Q: What does optB88-vdW give for Cs2TlGaSe6 [Cm] (remark: doubtful: it includes the strain energy of another functional's geometry)?
A: The ΔH_f is -0.5 eV/atom.

Q: What does DFT (PBEsol) give for the Ca-Hf-Au compound CaHfAu2 [#123]?
A: The average DOS within approximately ±0.2 eV of the Fermi level is 0.796 states/eV per atom, the average v_F is 3.813 10⁵ m/s, the isotropic shear modulus μ (Hill approximation) is 32.05 GPa, the modulus of elasticity (Hill average) is 85.87 GPa, the elastic stiffness coefficient c11 is 113.0 GPa and the elastic stiffness coefficient c12 is 82.43 GPa.

Q: What does DFT (PBEsol) give for the La-Au-Zn-Al compound LaAu2ZnAl2 [#164] (in the unit cell of LaAu2ZnGa2)?
A: The calculated band gap is 0.0 eV.

Task: estimate the PET-OMat-S (machine-learned potential) result for monoclinic ZrO2 [P21/c] (-1.2% uniaxial strain along [010]).
Answer: E_strain 1.033 meV/atom and σ_uniaxial (tensile > 0) -2.338 GPa

Q: What does HSE06 hybrid DFT give for ordered In0.25Ga0.75P [#6] (pressure: 6 GPa)?
A: The mean atomic volume is 20 A^3/atom.

Task: estimate the r2SCAN meta-GGA result for Mg4As2O [I4/mmm].
Answer: ΔH_f -1.3 eV/atom

Q: What does r2SCAN meta-GGA give for the hafnium zirconium arsenide HfZr2As4 [#122]?
A: The average DOS within approximately ±0.4 eV of the Fermi level is 0.194 states/eV per atom, the highest zone-center phonon frequency of the computed cell is 218.5 cm^-1 and the ΔE_mix vs. I-43d Hf3As4 and I-43d Zr3As4 is -0.554 meV/atom.

Task: estimate the PBEsol+D4 result for tetragonal SrCuO2.
Answer: average DOS within approximately ±0.2 eV of the Fermi level 0.176 states/eV per atom and average v_F 6.785 10⁵ m/s

Q: What does DFT (PBEsol) give for SrBaAsCl [#160]?
A: The conduction-band effective mass is 0.44 m_0.

Q: What does HSE06 hybrid DFT give for the Mg-Hf-Pt-Zn compound MgHfPtZn [#216] (pressure: 5 GPa)?
A: The mean atomic volume is 16 A^3/atom.

Task: estimate the MACE-MPA-0 (machine-learned potential) result for the Zn-Pd-Cu compound ZnPd2Cu [#225] (remark: without LO-TO splitting).
Answer: top zone-centre optical mode 185 cm^-1

Task: estimate the DFT (PBEsol) result for ordered Hg0.25Mg0.75Te [#38] (under uniaxial strain of +2% in the [001] direction, other dimensions fixed).
Answer: E_strain 1.907 meV/atom and σ_uniaxial (tensile > 0) 0.904 GPa

Task: estimate the BEEF-vdW result for AuCu4In [F-43m].
Answer: average DOS within approximately ±0.2 eV of the Fermi level 0.340 states/eV per atom

Task: estimate the DFT (PBEsol) result for the yttrium rhodium germanide Y2RhGe [#38].
Answer: mean atomic volume 21 A^3/atom

Q: What does rVV10 give for GaPSe4 [#112]?
A: The calculated band gap is 1.1 eV.

Task: estimate the DFT (PBEsol) result for SrSnHgO2Cl2 [#8] (remark: without LO-TO splitting).
Answer: top zone-centre optical mode 560 cm^-1

Q: What does HSE12s give for the zirconium zinc germanide Zr2Zn3Ge [#25]?
A: The average DOS within approximately ±0.2 eV of the Fermi level is 0.401 states/eV per atom.

Task: estimate the HSE06 hybrid DFT result for tricopper germanide [#123] (in the unit cell of Pd3Ge).
Answer: average DOS within approximately ±0.4 eV of the Fermi level 0.296 states/eV per atom

Q: What does r2SCAN meta-GGA give for NaLiCdTiO4 [#82] (-1.5% (001) biaxial strain)?
A: The mean atomic volume is 13 A^3/atom.

Task: estimate the vdW-DF3-opt2 result for GaB2P3 [#156] (remark: doubtful: the gap is so narrow that the bands may be crossed or inverted).
Answer: calculated E_g (direct) 1.219 eV

Task: estimate the WC result for KCs4CuO2Se [#123].
Answer: calculated band gap 0.8 eV

Task: estimate the DFT (PBEsol) result for beryllium selenide [#136].
Answer: elastic stiffness coefficient c33 157.3 GPa, elastic stiffness coefficient c44 43.36 GPa, Poisson's ratio (Voigt–Reuss–Hill average) 0.291, polycrystalline longitudinal sound velocity 5.390 km/s, v_t (polycrystal) 2.927 km/s and elastic-constant Debye temperature T_D 372.7 K

Q: What does HSE06 hybrid DFT give for ordered Cd0.75Hg0.25Te [#160] (pressure: 1 GPa)?
A: The lowest zone-centre optic mode frequency (negative when imaginary) is 21.06 cm^-1.

Q: What does HSE06 hybrid DFT give for the titanium molybdenum vanadium nitride Ti2MoVN4 [#156]?
A: The calculated band gap is 0.0 eV.